First-principles data

Calculations on BiLaO4 (#88) with r2SCAN yield a volume of 15.0 Å³/atom. With MACE-MPA-0 (machine-learned potential), we obtain for Hf3TaCN3 (P4/mmm) (remark: without LO-TO splitting) a highest zone-center phonon frequency of 581 cm-1. With r²SCAN+D3(BJ), we obtain for Na2CsSbO4 (#121) a lowest optical phonon at the zone centre (negative if imaginary) of 87.58 cm⁻¹, a mean electronic relative permittivity of 2.826, a long-wavelength refractive index (mean over directions) of 1.681 and a birefringence (extraordinary less ordinary index) of 0.014. Calculations on Mg2Au2Sr3P4 (#164) with PET-OMAD-S (machine-learned potential) yield a lowest optical phonon at the zone centre (negative if imaginary) of 46.25 cm⁻¹. Calculations on Nb2InScS8 (#3) with HSE06 yield a theoretical band gap of 0.85 eV. Calculations on Al8P4As3Sb (#156) (-2.25% uniaxial deformation along [11-20], cell otherwise fixed) with r²SCANh yield a theoretical smallest direct gap of 1.343 eV. With r2SCAN, we obtain for MgOF (#12) (remark: without LO-TO splitting) a highest zone-center phonon frequency of 996 cm-1. Calculations on ZnCaBaSb2 (#36) with PBEsol yield a volume of 30.3 Å³/atom.